DFT results

| compound | system | theory | remark | result |
|---|---|---|---|---|
| amorphous InGaZnO4 | 24 Ga atoms, defect-free, quenched sample 5 | r2SCAN with semicore states | such values missed their lab check; a learned potential made the glass | mean absolute ⁷¹Ga quadrupolar coupling constant C_Q over all sites 18.2 MHz; ⁷¹Ga QCC C_Q (mean magnitude over the 18 atoms with oxygen coordination number 4) 18.0 MHz; ⁷¹Ga QCC C_Q (mean magnitude over the 5 atoms with oxygen coordination number 5) 20.5 MHz |
| 1,3-dimethylimidazol-2-ylidene adsorbed on amorphous SiO2 with 2.1 OSiMe3 and 2.1 OH per nm² | adsorbed as the whole molecule, 0.69 per square nanometre | RPBE-D3//r2SCAN+rVV10 | not checked against measurements; distant slab atoms move, so it may depend on the cell's size; one small patch, and a learned potential made the glass; the surface is metastable, as it has a lower form; at best metastable, as a reacted form is lower in r2SCAN+rVV10; a bond of the surface opens | adsorbate binding energy Eb (more negative = stronger binding) -0.72 eV |